Calculated properties

| Compound | Space group | Method | Result |
|---|---|---|---|
| Y5PtGa2 | Pbam, #55 | r2SCAN | average QTAIM charge of Y 1.47 e; average QTAIM charge of Pt -2.90 e; average QTAIM charge of Ga -2.24 e |
| LaFeCoC2 | I-4m2, #119 | r2SCAN | Im ε_inter at ħω = 0.5 eV 27; Im ε_inter at ħω = 0.75 eV 29; Im ε_inter at ħω = 1 eV 32; Im ε_inter at ħω = 1.25 eV 29; Im ε_inter at ħω = 1.5 eV 20; Im ε_inter at ħω = 2 eV 19 |
| CsMnGa2(PO4)3·2H2O | C2/c, #15 | r²SCAN+U | hole mass along the a-axis 18 m0; mh* (∥ b) 32 m0 |
| TiMo3Ga2C2 | P3m1, #156 | r2SCAN | average atomic basin volume of titanium from Bader analysis 9.5 Å^3; average atomic basin volume of molybdenum from Bader analysis 13.9 Å^3; average atomic basin volume of gallium from Bader analysis 17.4 Å^3; average atomic basin volume of carbon from Bader analysis 10.0 Å^3 |
| Sr4CaYCu4Ga2O14 | C2, #5 | r2SCAN | ωp 2.24 eV; r.m.s. Fermi speed 4.58 ×10⁵ m/s; resistivity–mean free path product (ρλ) 46.1 ×10⁻¹⁶ Ω m²; ωp,min 0.20 eV; ħω_p (max) 2.75 eV; resistivity × MFP along the best axis 30.7 ×10⁻¹⁶ Ω m² |
| Pd7InBi2 | I4/mmm, #139 | r2SCAN | reflectance at 450 nm 56 %; reflectance at 550 nm 64 %; reflectance at 633 nm 66 %; reflectance at 650 nm 66 % |
| PtTeCl | P4_2/mmc, #131 | r²SCAN+rVV10 | Im ε_inter at ħω = 0.5 eV 6.5; Im ε_inter at ħω = 0.75 eV 2.8; Im ε_inter at ħω = 1 eV 2.7; Im ε_inter at ħω = 1.25 eV 1.7; Im ε_inter at ħω = 1.5 eV 1.1; Im ε_inter at ħω = 2 eV 1.5 |
| La2Au5Sn3 | C2/c, #15 | r2SCAN | number of 5s electrons per tin atom in filled states 1.5; occupied Sn 5s band centre relative to EF -7.75 eV; number of 5p electrons per tin atom in filled states 3.0; occupied Sn 5p band centre relative to EF -3.22 eV |
| Cs2RbCdF6 | Fm-3m, #225 | r2SCAN | Curie point Tc 78 K; T_MFA 402 K; Weiss temperature 384 K; magnon bandwidth 2070 meV |
| C12H14O2 | P-1, #2 | r²SCAN+rVV10 | energy separation between the two highest valence bands 0.14 eV |
| NaIn(IO3)4 | P21/c | r²SCAN+rVV10 | electron effective mass along b 1.6 m0; me* (6° from [101]) 1.9 m0; conduction-band effective mass at 21° from the a axis 6.2 m0 |
| C13H9N3O2 | P21 | r²SCAN+rVV10 | energy separation between the two highest valence bands 0.38 eV |